Calculated properties

## BiSn3Te2 (P-3m1)
r2SCAN+rVV10 results
E_form: -0.1 eV/atom

## Tl2ReTcS4 (#1)
r2SCAN+rVV10 results
E_form: -0.6 eV/atom

## MgMo2S4 (#2)
HSE06 results
E_form: -1.0 eV/atom

## CdAu2SnO4 (#10)
r2SCAN+rVV10 results
E_form: -1.0 eV/atom

## Zn10Si9As12P4Te4 (#82)
r2SCANh results
E_form: -0.3 eV/atom

## Cs2NaS (#194)
vdW-DF3-opt2 results
E_form: -0.8 eV/atom

## BaCu14O8 (#152)
r2SCAN+U results
E_form: -0.8 eV/atom

## NaCaLa2Rh4O12 (#6)
r2SCAN results
E_form: -1.9 eV/atom